Calculated properties

Sb$_{2}$Te$_{3}$ (space group C2/m), I on the Te site, most favourable growth environment for this defect, position 4i, (x, y, z) = (0.43, 0, 0.14) by r2SCAN+rVV10 with HSE06 band edges -> E$_{form}$ (E$_{F}$ at midgap) 0.87 eV